First-principles data

1. pseudomorphic Ni/Rh(100): rev-vdW-DF2 (remark: the same calculation in r2SCAN+rVV10 missed its lab check on wetting; the program warned about an electronic state) first-layer binding energy per atom with respect to isolated gas-phase atoms (positive if bound) 4.92 eV
2. pseudomorphic V on a WS2 monolayer: rev-vdW-DF2 (remark: the same calculation in r2SCAN+rVV10 missed its lab check on wetting; the program warned about an electronic state) first-layer binding energy per atom with respect to isolated gas-phase atoms (positive if bound) 3.72 eV